Simulation summary

r2SCAN gives BaAl3 (P63/mmc) an unscreened Drude plasma energy of 4.00 eV, a minimum principal-axis bare plasma energy ħω_p,min of 2.35 eV, a lowest-energy plasmon of 10.83 eV, a solar absorptance at zero transmittance of 44 %, a visible light transmittance of a 10 nm film of 27 % and a width of the hyperbolic region of 0.02 eV.

r2SCAN predicts that Pd12Au3Sn (P4/mmm) has a principal component of the electric field gradient at the tin site of -3.77 ×10²¹ V/m² and a (Vxx − Vyy)/Vzz at the Sn site of 0.00.

r2SCAN+rVV10 predicts that monoclinic K₂TlPbCl₆ (P2₁/c) has a 6s-projected local density of states at the Fermi level per eV per thallium atom of 0.73, a 6p-projected local density of states at the Fermi level per eV per thallium atom of 0.006, a 6s-projected local density of states at the Fermi level per eV per lead atom of 0.042, a 6p-projected local density of states at the Fermi level per eV per lead atom of 0.073 and a 3p-projected local density of states at the Fermi level per eV per chlorine atom of 0.15.

r2SCAN gives orthorhombic CoRuAlSi (Pmmm) a closest Co–Al contact distance of 2.48 Å and a closest Ru–Si contact distance of 2.48 Å.

r2SCAN+rVV10 gives C6H7IO3 (P21) an E_f of -0.3 eV per atom.

r2SCAN predicts that orthorhombic NiRuSi (Pnma) has a colour parameter L* of 77, an a* of -3, a CIELAB b* (+ yellow, − blue) of 3 and a C*ab of 5.

r2SCAN gives Y3Rh2 (R-3) a mean net atomic charge of Y from Bader analysis of 1.46 e and a mean net atomic charge of Rh from Bader analysis of -2.19 e.

r2SCAN+U predicts that monoclinic Ag₂Ni₃F₈ (C2/m) has a hole effective mass at 24° from [101̄] of 8.9 m₀, a hole effective mass at 19° from [101] of 18 m₀ and a hole effective mass along b of 22 m₀.